Simulation summary

Calculations on the elementary step CHCHC* → CCHC* + H* on O-covered Rh(111) with 7.9 preadsorbed O atoms per nm² (1.01 nm² cell) with rev-vdW-DF2 (remark: this method missed its lab check on clean surfaces' barriers; the layer rearranges into a higher form than its reference, and a lower one may exist; the search may have missed a lower arrangement of the layer) yield an activation barrier from the adsorbed reactant of 1.02 eV, a reverse activation barrier from the separately adsorbed products of 0.39 eV and an energy of the transition state less that on the clean surface, both relative to the gas of 1.94 eV. Calculations on SiH2CH3* dissociation into SiHCH3* and H* on the Si-terminated C49-TiSi2(021) surface (a < c < b) with optB88-vdW//rev-vdW-DF2 (remark: the same calculation in rev-vdW-DF2 missed its lab check) yield an activation barrier from the adsorbed reactant of 0.47 eV. Calculations on the reaction RuO(chd)* → Ru(chd)* + O* on Ru(0001) (chd: 1,3-cyclohexadiene) with r2SCAN+rVV10//rev-vdW-DF2 (remark: the same calculation in rev-vdW-DF2 missed its lab check; the barrier may be far too high, as the path may not begin at the reactant's lowest pose) yield an activation barrier from the adsorbed reactant of 0.57 eV. Calculations on the elementary step Ir(CH2CCH2)* + * → Ir* + CH2CCH2* on Ir(111) with RPBE//rev-vdW-DF2 yield an activation barrier from the adsorbed reactant of 0.69 eV.